When a vacuum-separated Hf0.5Zr0.5O2 (101) slab containing 6 cation planes and constructed from the tetragonal structure (space group P42/nmc) (indexed on a 3.6 × 3.6 × 5.2 Å cell, Hf and Zr in alternate planes, bare, doped with 1 Ge for Hf per 45 Å² cell, dopants in the outermost cation layer) is calculated with one-shot HSE06 on r2SCAN+rVV10 orbitals and geometries (remark: the same calculation in r2SCAN+rVV10 missed its lab check), the segregation energy from the film's middle (negative if favorable) is 0.048 eV per Ge.

We ran LDA on r2SCAN+rVV10 geometries on a free-standing ZrO2 slab (parent phase: polar orthorhombic Pca21, orientation: (001), cation layers: 6) (1×2 slab, polar direction c, coverage of 2 OH⁻ (positive face) and 2 H⁺ (negative face) per 53 Å² cell, 1 substitutional Ge per cell on the Zr sublattice in the positive face's first cation plane) (remark: the same calculation in r2SCAN+rVV10 missed its lab check) and found that its segregation energy from the film's middle (negative if favorable) is -1.147 eV per Ge.